Computed values

When Li3Ga3SnGe2 (P63mc) is calculated with r2SCAN, the ΔHf is -0.29 eV atom⁻¹.

When Sc2Al3Si2 (C2/m, monoclinic) is calculated with PBE, the ΔHf is -0.52 eV atom⁻¹.

When Sc2FeZn (P4/mmm, tetragonal) is calculated with r2SCAN, the ΔHf is -0.18 eV atom⁻¹.

We ran PBE on NdMg (Pm-3m) and found that its ΔHf is -0.12 eV atom⁻¹.